Calculated properties

| formula | space group | case | functional | result |
|---|---|---|---|---|
| Ti6Y2N | P-3m1 | under 3 GPa pressure | PBEsol+DMFT | max. long-lived d moment (PM state) 0.176 Bohr magnetons; maximum instantaneous local moment of a d shell 1.635 Bohr magnetons; effective mass enhancement 1.217 |
| RuPtGe2Si2 | R-3m | - | PBEsol+DMFT | max. long-lived d moment (PM state) 0.072 Bohr magnetons; maximum instantaneous local moment of a d shell 1.393 Bohr magnetons; effective mass enhancement 1.050 |
| Sc2Ni2Zn | Immm | - | PBEsol+DMFT | max. long-lived d moment (PM state) 0.015 Bohr magnetons; maximum instantaneous local moment of a d shell 0.987 Bohr magnetons; effective mass enhancement 1.080 |
| TaNi7 | Fm-3m | - | PBEsol+DMFT | max. long-lived d moment (PM state) 0.359 Bohr magnetons; maximum instantaneous local moment of a d shell 1.056 Bohr magnetons; effective mass enhancement 1.751 |
| Fe2CoMn3 | P2/m | (010) in-plane biaxial strain of -1% | PBEsol+DMFT | max. long-lived d moment (PM state) 0.808 Bohr magnetons; maximum instantaneous local moment of a d shell 2.178 Bohr magnetons; effective mass enhancement 1.804 |
| Fe5Pb | Cmmm | - | PBEsol+DMFT | max. long-lived d moment (PM state) 2.212 Bohr magnetons; maximum instantaneous local moment of a d shell 2.558 Bohr magnetons |
| Cu3Au-type MnPt3 | - | - | PBEsol+DMFT | max. long-lived d moment (PM state) 3.965 Bohr magnetons; maximum instantaneous local moment of a d shell 4.071 Bohr magnetons |
| FeRh3Al2 | P4/mmm | (001) in-plane biaxial strain of -2.4% | PBEsol+DMFT | max. long-lived d moment (PM state) 2.876 Bohr magnetons; maximum instantaneous local moment of a d shell 3.024 Bohr magnetons |
| CoNi5Ti | I4mm | - | PBEsol+DMFT | max. long-lived d moment (PM state) 1.211 Bohr magnetons; maximum instantaneous local moment of a d shell 1.722 Bohr magnetons; effective mass enhancement 2.413 |
| Ti2Rh2Co2ZnAl | P4mm | - | PBEsol+DMFT | max. long-lived d moment (PM state) 0.293 Bohr magnetons; maximum instantaneous local moment of a d shell 1.576 Bohr magnetons; effective mass enhancement 1.478 |
| Re3Pt12Co | P4/mmm | - | PBEsol+DMFT | max. long-lived d moment (PM state) 1.794 Bohr magnetons; maximum instantaneous local moment of a d shell 1.927 Bohr magnetons |
| Pd4Ni | I4/mmm | - | PBEsol+DMFT | max. long-lived d moment (PM state) 0.700 Bohr magnetons; maximum instantaneous local moment of a d shell 1.074 Bohr magnetons; effective mass enhancement 1.613 |
| CoSn4 | P4/nbm | +1% biaxial strain parallel to (001), zero out-of-plane strain | PBEsol+DMFT | max. long-lived d moment (PM state) 0.137 Bohr magnetons; maximum instantaneous local moment of a d shell 1.369 Bohr magnetons; effective mass enhancement 1.211 |
| MoNi5 | Cmmm | - | PBEsol+DMFT | max. long-lived d moment (PM state) 0.114 Bohr magnetons; maximum instantaneous local moment of a d shell 1.781 Bohr magnetons; effective mass enhancement 1.467 |
| Hf4CrN4 | I4/m | - | PBEsol+DMFT | max. long-lived d moment (PM state) 0.868 Bohr magnetons; maximum instantaneous local moment of a d shell 2.165 Bohr magnetons; effective mass enhancement 1.769 |
| Cr4FeAl2O | P-3m1 | - | PBEsol+DMFT | max. long-lived d moment (PM state) 1.284 Bohr magnetons; maximum instantaneous local moment of a d shell 2.350 Bohr magnetons; effective mass enhancement 2.136 |
| CoFe | C2/m | +3% biaxial strain parallel to (001), zero out-of-plane strain | PBEsol+DMFT | max. long-lived d moment (PM state) 0.922 Bohr magnetons; maximum instantaneous local moment of a d shell 2.054 Bohr magnetons; effective mass enhancement 1.978 |
| MgMn2O3 | C2/m | - | PBEsol+DMFT | max. long-lived d moment (PM state) 4.848 Bohr magnetons; maximum instantaneous local moment of a d shell 4.863 Bohr magnetons |
| Ti2S3Te | P3m1 | under 4 GPa pressure | PBEsol+DMFT | max. long-lived d moment (PM state) 0.095 Bohr magnetons; maximum instantaneous local moment of a d shell 1.530 Bohr magnetons; effective mass enhancement 1.063 |
| ZrTiCo2 | Fm-3m | (111) in-plane biaxial strain of -2.4% | PBEsol+DMFT | max. long-lived d moment (PM state) 0.464 Bohr magnetons; maximum instantaneous local moment of a d shell 1.614 Bohr magnetons; effective mass enhancement 1.649 |
| V4CrTe4 | I4/m | - | PBEsol+DMFT | max. long-lived d moment (PM state) 0.244 Bohr magnetons; maximum instantaneous local moment of a d shell 1.852 Bohr magnetons |
| V2MoS8 | Cmm2 | - | PBEsol+DMFT | max. long-lived d moment (PM state) 0.121 Bohr magnetons; maximum instantaneous local moment of a d shell 1.738 Bohr magnetons; effective mass enhancement 1.092 |
| D019 Fe3Ge | - | -3.6% biaxial strain parallel to (0001), zero out-of-plane strain | PBEsol+DMFT | max. long-lived d moment (PM state) 1.083 Bohr magnetons; maximum instantaneous local moment of a d shell 1.988 Bohr magnetons; effective mass enhancement 2.756 |
| TiNbSn2As2 | P4mm | +1.5% biaxial strain in the (001) plane | PBEsol+DMFT | max. long-lived d moment (PM state) 0.111 Bohr magnetons; maximum instantaneous local moment of a d shell 1.750 Bohr magnetons; effective mass enhancement 1.111 |